[r2SCAN+D3(BJ)] AsBiLa2O2TiZn (I212121): DOS near EF (about ±0.4 eV) = 0.539 states/eV per atom
[PBEsol] F6RuTl (R-3m), (11-20) slab, 11.5 Å thin film: largest on-site spin moment = 2.074 μ_B
[sX-LDA] Al2AsInP2, (100) surface slab, with a thickness of about 8 Å, orientation given in the ordered crystal's own axes: calculated smallest direct gap = 2.042 eV
[rVV10] elemental iodine (C2), point defect Te_I (site 3 of 4), 1/24 substitution: total spin magnetic moment of the cell = 1 μ_B, largest on-site spin moment = 0.385 μ_B